SevenNet-0 (machine-learned potential) predicts that Nb2CuC (R-3m, No. 166) has a bulk modulus of 137 GPa.